With DFT-r2SCAN, we obtain for In substituting for Cd (site 2 of 2) in ordered Mg$_{0.5}$Cd$_{0.25}$Zn$_{0.25}$O (space group Cm, #8) (1 in 4) a ΔE$_{sub}$ of 0.46 eV. With DFT-PBE, we obtain for Ge substituting for P in Ga2NP (space group R3m) (1 in 7) (remark: doubtful: it includes the strain energy of another functional's geometry) a ΔE$_{sub}$ of 1.84 eV. Calculations on Mo substituting for W in Nb1 Se4 W1 (space group P$\bar{6}$m2, #187) (1 in 4) with DFT (LDA) yield a density of states within about 0.4 eV of the Fermi energy of 0.398 states/eV per atom. With DFT-r2SCAN, we obtain for the ordered Al$_{0.75}$In$_{0.25}$As$_{0.25}$Sb$_{0.75}$(11$\bar{2}$0) surface (space group R3m, #160) (17.3 Å film) a surface energy γ of 0.96 J m-2. With DFT-PBEsol, we obtain for the (10-10) surface of YLiSi (space group P-62m) (12.0 Å film) a theoretical bandgap energy of 0.00 eV. Calculations on the Co1 Mn1(11$\bar{2}$0) surface (space group P$\bar{6}$m2, #187) (6.1 Å film) with DFT (LDA) (remark: doubtful: it includes the strain energy of another functional's geometry) yield a surface energy γ of 4.16 J m-2. With revPBE, we obtain for ordered KBr$_{0.75}$Cl$_{0.25}$ (space group Im$\bar{3}$m, #229) an electron effective mass m* of 0.36 m_0. Calculations on a free-standing 2D crystal of Pt1 Se1 Te1 with DFT (LDA) (remark: doubtful) yield an IP of 5.09 eV.